optB88-vdW//rev-vdW-DF2 predicts that the H-transfer step from adsorbed CH3CH2O to the Ir(111) surface, CH3CH2O* → CH3CHO* + H* (remark: not checked against measurements) has a reaction energy (each species adsorbed separately) of -0.29 eV.

RPBE//rev-vdW-DF2 gives the reaction CCHCHCHC* → CHCHCHC* + C* on Si-terminated Mo3Si(110) (remark: not checked against measurements) a reaction energy (each species adsorbed separately) of 0.94 eV.

HSE06-D3(BJ)//r2SCAN+rVV10 predicts that the etch step (*Si)2GeF2 + F2(g) → (*Si)GeF3 + *SiF (F2 breaking the Ge-Si back bond; once the site has reacted with 1 F2; Ge in place of the reacting Si atom) on (2×1) Si(100) with F on every dimer atom, one each (cell area 1.18 nm²) (remark: not checked against measurements; a ligand bridges two atoms, which the equation doesn't show; other bonds change too) has a reaction energy (from the separated reactants to the product) of -5.61 eV.

optB88-vdW//rev-vdW-DF2 gives the H-transfer step from adsorbed CH3O to the Ru(10-15) surface, CH3O* → HCHO* + H* (remark: not checked against measurements) a reaction energy (each species adsorbed separately) of -0.02 eV.

rev-vdW-DF2 gives the Br-transfer step from adsorbed W(C2H4)Br to the W(110) surface, W(C2H4)Br* → W(C2H4)* + Br* (remark: this method puts whole depositions too far uphill) a reaction energy (each species adsorbed separately) of 0.30 eV.

rev-vdW-DF2 predicts that the H-transfer step from adsorbed CH3C(O)2CHC(CH)O to the Mo(110) surface, CH3C(O)2CHC(CH)O* → CH3C(O)2CHC(C)O* + H* (remark: not checked against measurements) has a reaction energy (each species adsorbed separately) of -0.32 eV.

rev-vdW-DF2//r2SCAN+rVV10 predicts that the reaction MoO2Cl2 → MoO2Cl* + Cl* (dissociative adsorption) on clean Nb(110) (surface supercell of 1.23 nm²) (remark: not checked against measurements; other bonds change too) has a reaction energy (from the separated reactants to the product) of -6.17 eV.

r2SCAN+rVV10 gives the reaction CH3* + H* → CH2* + H2(g) (elimination from an adsorbed fragment; the group's H leaves with the other site's H) at two bonded surface atoms (Ga-CH3 and N-H) on otherwise clean (10-10)-oriented GaN surface (surface supercell of 1.32 nm²) (remark: not checked against measurements) a reaction energy (to the separated products, at the best site found) of 2.67 eV.

optB88-vdW//r2SCAN+rVV10 predicts that the reaction O-[C8H11O2Si]* + HfCp(NMe2)3 → O-Hf(C5H5)(NMe2)2* + [C8H11O2Si]NMe2 (HfCp(NMe2)3 = (cyclopentadienyl)tris(dimethylamido)hafnium) at a full inhibitor layer of trimethoxy(phenyl)silane (bound by SiPh(OMe)3 + H* → SiC8H11O2* + CH4O; 2.1 per nm²), less one molecule per cell, on amorphous SiO2 with 4.1 OH/nm² (supercell area of 1.45 nm²) (remark: not checked against measurements; one patch of a glass that a learned potential made; the reference layer relaxed to a lower form; the slab has a lower form) has a reaction energy (from the separated reactants to the adsorbed products) of -0.34 eV and a reaction energy (from the separated reactants to the separated products) of 0.07 eV.

RPBE//rev-vdW-DF2 predicts that SiBr2I2* → SiBr2I* + I* on the Si-terminated C54-TiSi2(111) surface (remark: not checked against measurements) has a reaction energy (each species adsorbed separately) of -1.00 eV.

RPBE//rev-vdW-DF2 predicts that the reaction Ta(C2H5)Br4* + H* → TaBr4* + C2H6* on Al-terminated Al3Ta(110) (remark: this method puts whole depositions too far uphill) has a reaction energy (each species adsorbed separately) of -1.82 eV.

rev-vdW-DF2 on r2SCAN+rVV10 geometries predicts that the reaction Si-O + H2 → Si-H + H-O of one molecule with one Si-O bond in amorphous SiO2 with one OH group to six Si (modelled as Si36O75H6) (at one 1.64 Å bond picked for a low transition state, with the attacked Si bonded to 4 O, and the leaving O to 2 Si at an angle of 120° to the bond) (remark: the same calculation in r2SCAN+rVV10 missed its lab check on reaction energies; the glass is a bond-switching model) has a reaction energy (from the free gas and the empty glass, negative if favourable) of 0.74 eV.

optB88-vdW//r2SCAN+rVV10 gives the reaction [C6H13S]* + MoCl5 → Cl* + [C6H13S]MoCl4 at a full inhibitor layer of hexanethiol (bound by HexSH + OH* → C6H13S* + H2O; 4.5 per nm²) on amorphous Al2O3 with 7.2 OH/nm² (supercell area of 1.11 nm²) (remark: not checked against measurements; one patch of a glass that a learned potential made; the separated products may be too high; the slab has a lower form) a reaction energy (from the separated reactants to the separated products) of 0.12 eV.

RPBE//r2SCAN+rVV10 predicts that the reaction CH3* + H* → CH4(g) (recombinative desorption) at two neighbouring rebonded atoms at a step's foot (Ge-CH3 and Ge-H) on otherwise H-covered Si(001)-2×1 with rebonded SB steps (4.73 nm² cell) (remark: not checked against measurements; a state with two lone dangling bonds may have a lower, spin-polarized form) has a reaction energy (to the separated products) of 0.86 eV, a reaction energy (to the adsorbed products, before desorption) of 0.94 eV and a desorption energy of the gaseous product of -0.08 eV.

r2SCAN+rVV10//rev-vdW-DF2 gives the elementary step CCNH2* + * → CNH2* + C* on Co(0001) (remark: not checked against measurements) a reaction energy (each species adsorbed separately) of 0.70 eV.

RPBE//r2SCAN+rVV10 gives the reaction O-Hf(NEtMe)3* → O-Hf(NEtMe)(NMeCHMe)* + HNEtMe (hydrogen transfer between ligands; following O-H* + Hf(NEtMe)4 → O-Hf(NEtMe)3* + HNEtMe; the grafted Hf is bonded to two O of the surface) on monoclinic HfO2(-111) with hydroxyl coverages of 2.3 OH/nm² (terminal) and 2.3 OH/nm² (bridging) (surface supercell of 1.31 nm²) (remark: not checked against measurements) a reaction energy (to the separated products) of 1.29 eV, a reaction energy (to the separated products, at the best site found) of 1.15 eV, a reaction energy (to the adsorbed products, before desorption) of 1.03 eV and a desorption energy of the gaseous product of 0.26 eV.

optB88-vdW//rev-vdW-DF2 predicts that the elementary step cyclo[C(CH3)(SiCl)CHCHCHCH]* → cyclo[C(CH3)(Si)CHCHCHCH]* + Cl* over Si-terminated PtSi(011) (lattice parameters b < a < c) (remark: not checked against measurements; the surface itself rearranges) has a reaction energy (each species adsorbed separately) of -0.20 eV.

rev-vdW-DF2//r2SCAN+rVV10 gives the reaction Ru(EtCp)2 → Ru(EtCp)* + EtCp* (Ru(EtCp)2 = bis(ethylcyclopentadienyl)ruthenium) on hydroxylated monoclinic ZrO2(-111) with 4.5 bridging OH nm⁻² (supercell area of 1.33 nm²) (remark: not checked against measurements) a reaction energy (from the separated reactants to the adsorbed products) of 1.16 eV.

rev-vdW-DF2 predicts that the reaction SiCl2CH2CHCH2* → SiClCH2CHCH2* + Cl* on Si-terminated NiSi2(111) (remark: not checked against measurements) has a reaction energy (each species adsorbed separately) of -0.14 eV.

optB88-vdW//r2SCAN+rVV10 gives the reaction O-H* + Ru(chd)(CO)3 → O-Ru(CO)3(chd·H)* (Ru(chd)(CO)3 = tricarbonyl(1,3-cyclohexadiene)ruthenium) on amorphous Ta2O5 with 4.7 OH per nm² (1.27 nm² cell) (remark: not checked against measurements; one patch of a glass that a learned potential made; other bonds change too; the slab has a lower form) a reaction energy (from the separated reactants to the adsorbed products) of -0.93 eV.

rev-vdW-DF2 gives the reaction CH2C* → CHC* + H* on Ni(111) (remark: not checked against measurements) a reaction energy (each species adsorbed separately) of -0.03 eV.

RPBE//rev-vdW-DF2 predicts that scission of CH3C(CH2)OH* into CH3C(CH)OH* and H* on Si-terminated MnP-type RhSi(011) (cell axes ordered b < a < c) (remark: not checked against measurements) has a reaction energy (each species adsorbed separately) of -0.20 eV.

HSE06-D3(BJ)//r2SCAN+rVV10 predicts that the reaction C5H7O2* + H* → Hacac at a full inhibitor layer of acetylacetone (enol) (bound by Hacac + NH2* → C5H7O2* + NH3; 3.4 per nm²) on a-Si3N4 with an areal density of 4.3 per nm² for NH2 and 4.3 per nm² for NH (supercell area of 1.16 nm²) (remark: r2SCAN+rVV10 missed its lab check on layers' densities and losses; its edge-sharing tetrahedra may be unusually reactive; one patch of a glass that a learned potential made; the product isn't quite the equation's; the slab has a lower form) has a reaction energy (to the separated products) of 3.68 eV.

r2SCAN+rVV10 predicts that the reaction Hf-O + H2 → Hf-H + H-O of one molecule with one Hf-O bond in HfSiO4 with an amorphous structure (at one 1.94 Å bond selected for low transition-state and product energies, attacked Hf coordinated by 7 O, leaving O by 2 Hf, Hf–O–Hf angle 122°) (remark: this method missed its lab check on reaction energies; a learned potential made the glass; other bonds change too; the search is unsure in glasses with a metal; the attacked bond doesn't fully break) has a reaction energy (from the free gas and the empty glass, negative if favourable) of 0.17 eV.